First-principles data

Compound, Symmetry, Method, Atomic volume [Å^3/atom]
Hf-Ru-Bi compound Hf3Ru4Bi, Im-3m, r²SCAN+rVV10, 17
MgRu2OsGeSi3, P-1, r2SCAN, 14